{"formula": "Ta2Pt9Ag", "sg": "P4/mmm", "xc": "DFT (PBEsol)", "D(E) averaged from about 0.4 eV below to about 0.4 eV above E_F [states/eV per atom]": 0.427}
{"formula": "ordered Mg1.875Cd0.125GeO4", "sg": "R-3m", "xc": "HSE06 hybrid DFT", "calculated maximum gap around the Fermi energy [eV]": 4.687, "calculated energy separation between the highest filled and lowest empty states [eV]": 4.687}
{"formula": "ZrTi6Sb6", "sg": "P6/mmm", "xc": "r2SCAN meta-GGA", "D(E) averaged from about 0.4 eV below to about 0.4 eV above E_F [states/eV per atom]": 0.532}
{"formula": "Pb2HgS2I2", "sg": "C2/m", "case": "neutral missing Pb atom, simulation box of 35 atoms", "xc": "r²SCAN+rVV10", "avg. 1NN radial relaxation around the defect (+ outward, − inward) [angstrom]": -0.139, "greatest distance moved by any host atom [angstrom]": 0.232}
{"formula": "Ti2VSi3", "sg": "Amm2", "xc": "DFT-LDA", "D(E) averaged from about 0.4 eV below to about 0.4 eV above E_F [states/eV per atom]": 0.703}
{"formula": "MnAgZn", "sg": "P4/nmm", "xc": "PET-OMat-S (machine-learned potential)", "remark": "without LO-TO splitting", "highest Γ-point phonon frequency [1/cm]": 284}
{"formula": "MgCd2Se3(010) surface", "sg": "Imm2", "case": "thickness t = 6.4 Å", "xc": "N12", "conduction band minimum below the vacuum level [eV]": 3.73}
{"formula": "ordered Cs0.5K0.5C(010) surface", "sg": "Pnma", "case": "thickness t = 11.7 Å", "xc": "DFT (PBEsol)", "conduction band minimum below the vacuum level [eV]": 0.78}
{"formula": "Sc4FeGa3(110) surface", "sg": "P4/mmm", "case": "thickness t = 6.8 Å", "xc": "r2SCAN meta-GGA", "work function Φ [eV]": 3.93}
{"formula": "LaYAgAl(110) surface", "sg": "P4mm", "case": "thickness t = 5.0 Å", "xc": "v2-sregTM", "D(E) averaged from about 0.2 eV below to about 0.2 eV above E_F [states/eV per atom]": 1.260}
{"formula": "AgIn8(100) surface", "sg": "I4/mmm", "case": "thickness t = 9.8 Å", "xc": "r²SCAN+SOC", "calculated VBM–CBM gap [eV]": 0.00}
{"formula": "sodium(111) surface", "sg": "Im-3m", "case": "thickness t = 4.8 Å", "measured": "Na (Im-3m): work function = 2.75 eV (very pure sample)", "xc": "HSE06 hybrid DFT", "remark": "doubtful: the k-mesh, or the interpolation on it, may be too coarse", "work function Φ [eV]": 2.71}
{"formula": "Fe8Si", "sg": "I4/mmm", "case": "(101) surface, 9.3 Å film", "xc": "HISS", "calculated VBM–CBM gap [eV]": 0.00}
{"formula": "TiNb2WAl12", "sg": "Cmm2", "case": "neutral H interstitial defect, simulation box of 48 atoms", "xc": "r2SCAN meta-GGA", "D(E) averaged from about 0.4 eV below to about 0.4 eV above E_F [states/eV per atom]": 0.191}
{"formula": "KTlO2(11-20) surface", "sg": "R-3m", "case": "thickness t = 6.9 Å", "xc": "mBEEF", "conduction band minimum below the vacuum level [eV]": 3.02}
{"formula": "YCu6Ga6", "sg": "C2/m", "case": "neutral missing Ga atom (site 2 of 3), 26-site supercell, all Δμ = 0 relative to the elemental phases", "xc": "DFT (PBEsol)", "energy of formation [eV]": 1.63}
{"formula": "IrIn5", "sg": "I4/mcm", "case": "neutral missing In atom (9-fold site), 24-atom supercell, Ir-rich conditions", "xc": "DFT (PBEsol)", "remark": "doubtful", "energy of formation [eV]": 0.29}
{"formula": "Ga2AlNAs2(010) surface", "sg": "Cm", "case": "thickness t = 5.6 Å", "xc": "HISS", "conduction band minimum below the vacuum level [eV]": 4.27}
{"formula": "lithium thioindate(100) surface", "sg": "Pna21", "case": "thickness t = 10.3 Å", "xc": "r²SCAN+D3(BJ)-ATM", "conduction band minimum below the vacuum level [eV]": 4.01}
{"formula": "Na2CaSnBr6", "sg": "R3", "case": "neutral H interstitial defect, 30-site supercell, all Δμ = 0 relative to the elemental phases", "xc": "MACE-MPA-0 (machine-learned potential)", "energy of formation [eV]": 1.43}
{"formula": "Ag7In3", "sg": "C2/m", "xc": "WC", "D(E) averaged from about 0.4 eV below to about 0.4 eV above E_F [states/eV per atom]": 0.288}
{"formula": "MgMnBi2S4Br2(100) surface", "sg": "C2/m", "case": "thickness t = 12.5 Å", "xc": "r²SCAN+SOC", "remark": "not the ground state; doubtful: it includes the strain energy of another functional's geometry", "surface energy σ [J m⁻²]": 0.37}
{"formula": "Na2SrSnCl6", "sg": "R3", "case": "neutral missing Cl atom (site 1 of 2), simulation box of 30 atoms", "xc": "HSE06 hybrid DFT", "avg. 1NN radial relaxation around the defect (+ outward, − inward) [angstrom]": 0.037, "greatest distance moved by any host atom [angstrom]": 0.416}
{"formula": "CrZrCN(11-20) surface", "sg": "R3m", "case": "thickness t = 6.3 Å", "xc": "PBEsol+DMFT", "remark": "not the ground state", "highest long-lived on-site d-electron moment in the paramagnetic (PM) phase [Bohr magnetons]": 1.466, "instantaneous d-shell moment (maximum over sites) [Bohr magnetons]": 2.320}